{"compound": "GeBi₂Sb₂Se₇", "space_group": "No. 156", "method": "PBEsol", "remark": "doubtful: it includes the strain energy of another functional's geometry", "enthalpy of formation [eV atom⁻¹]": -0.33}
{"compound": "PbBr2", "space_group": "Pnma", "system": "+1% uniaxial strain along [100]", "method": "rev-vdW-DF2", "average volume per atom [A^3/atom]": 36.6}